With PET-OMat-S (machine-learned potential), we obtain for titanium platinum silicide (Ti3PtSi4) [Pm, #6] a volume of 15.0 Å³/atom. With PBE+D3(BJ), we obtain for tungsten molybdenum rhenium sulfide (WMo2ReS8) [Imm2, #44] a density of states within about 0.4 eV of the Fermi level of 0.239 states/eV per atom. Calculations on B2 TiCo with SevenNet-0 (machine-learned potential) (remark: without LO-TO splitting) yield a highest zone-center phonon frequency of 147 cm-1. Calculations on In3GaO6 [R3] (+1.12% shear strain between [0001] and [11-20]) with PET-MAD-S 1.6+D3(BJ) (machine-learned potential) yield an energy relative to the unstrained cell of 0.319 meV/atom and a shear stress of 0.798 GPa. In experiments on Mg0.5Zn0.5O (alloy), the band gap is 4.5 eV (film, metastable solid solution). Calculations on magnesium zinc oxide (MgZnO2) [P3m1, #156] (under biaxial strain of +1% in the (0001) plane) with WC yield a calculated band gap of 1.69 eV. With SevenNet-0 (machine-learned potential), we obtain for potassium bismuth hafnium oxide (KBiHf2O6) [Pmm2, #25] (+3% axial strain in the [010] direction) a volume of 14.6 Å³/atom. Calculations on Cr3Te2O10 [P-1] with PBE+U yield a net magnetic moment of 0.40 μB/atom. With GW (G0W0 from PBE), we obtain for yttrium nickel antimonide (YNiSb) [F-43m, #216] a calculated smallest direct gap of 1.605 eV. Calculations on Ga3PSb2 [I-4m2, #119] with MACE-MPA-0 (machine-learned potential) yield a volume of 26.5 Å³/atom. With DFT-PBE, we obtain for nickel copper selenide (Ni5CuSe6) [R-3, #148] a volume of 15.8 Å³/atom. With DFT-PBE, we obtain for chromium titanium hafnium nitride (CrTiHfN3) [P3m1, #156] (under biaxial strain of -2% in the (0001) plane) a net magnetic moment of 0.36 μB/atom. With PBE+D3(BJ), we obtain for SnSi4C5 [Imm2, #44] (under biaxial strain of -1.5% in the (001) plane) a calculated smallest direct gap of 1.002 eV.